compound; symmetry; case; method; result
ordered Li2HfW0.125Mo0.875O6; P1; -; r2SCAN+U; atomic volume 11.3 Å³ per atom
Te4Zr3; R3m; -; r2SCAN+rVV10; "density 6.90 g/cm3; formation energy with respect to competing phases 62 meV per atom; cohesive energy of the solid 5.01 eV/atom; electronic DOS g(EF) 0.43 per eV per atom"
Ca4MgSr5Te10; R-3m; -; r2SCAN; net magnetization 0.00 μB per atom
Cu3Mg2O6Sb; P6_3/mcm; temperature: 300, grain: 50; Boltzmann equation in PET-MAD, on a structure that the potential relaxed and DFT didn't; orientationally averaged lattice thermal conductivity κ_lat with grain-boundary scattering (d = 50 nm, T = 300 K, ML potential, BTE) 7.78 W/mK